We ran HSE06 hybrid DFT on Se substituting for As (4-fold site) in Ca2AgCu4As3 (C222) (1 in 9) and found that its density of states within about 0.4 eV of the Fermi energy is 0.198 states/eV per atom.
When VPt$_8$ (No. 139) is calculated with AM05, the density of states within about 0.4 eV of the Fermi energy is 1.049 states/eV per atom.